When (Zn, F) co-doped rutile TiO₂ with 1 Zn replacing Ti and 2 F replacing O in 16 formula units (lowest-energy config. found, stress = 0, SG C2/m, ideal rutile axes a ≤ b) is calculated with r2SCAN+rVV10 (remark: not checked against measurements; functionals disagree on whether it's polar; undoped rutile TiO2 comes out much too soft; includes local shifts around the defects), the ionic polarization P_ion (nominal charges) is 0.0 μC cm⁻².
We ran GGA-PBEsol on the anatase polymorph of TiO₂ with 2 In and 1 Mo incorporated substitutionally at Ti sites for every 16 formula units (lowest in energy of the arrangements tried, cell shape and volume relaxed, space group C2, parent anatase cell axes with a ≤ b) (remark: not checked against measurements; functionals disagree on whether it's polar; the cell is polar, so this may be a frozen ferroelectric's response; includes local shifts around the defects) and found that its ionic polarization P_ion (nominal charges) is 1.9 μC cm⁻².
When rutile TiO2 with 1 La for Ti and 1 interstitial Li in 16 formula units (lowest arrangement found, stress-free, space group P1, the ideal rutile cell's axes a ≤ b) is calculated with GGA-PBEsol (remark: not checked against measurements; the rutile cell is partly reconstructed; the rutile cell can't hold a distortion that may lower it; the cell is polar, so this may be a frozen ferroelectric's response; undoped rutile TiO2 comes out much too soft; includes local shifts around the defects), the ionic polarization P_ion (nominal charges) is 8.8 μC cm⁻².